DFT results

At the r2SCAN+rVV10 level, C18H24CdN10O6 in P-1 shows an effective mass of electrons of 48.00 m₀.
According to HSE06, VSrF6 in P-1 has a calculated Eg of 3.30 eV.
At the r2SCAN level, CuTi4C3 in P63/mmc shows a net magnetic moment μ of 0.06 μ_B/atom.
At the r2SCAN+rVV10 shifted to the HSE06 gap level, PuSBr in Pmmn shows a direct absorption edge (α = 1 μm⁻¹) of 2.85 eV, a calculated absorption threshold measured from the band-gap energy of 0.18 eV, a direct absorption edge (α = 10 μm⁻¹) of 3.36 eV, an α at 589 nm (direct transitions only) of 0.00 per μm and a maximum theoretical PV efficiency for a 0.5-micrometer-thick absorber (direct absorption only) of 5.8 %.